DFT results

Crystal & Space group & Case & Method & Volume [Å³ per atom] \\
\hline
monoclinic SnPb₇Se₄Te₄ & Pm & -0.8% (010) biaxial strain & GFN1-xTB (tight binding) & 27.1 \\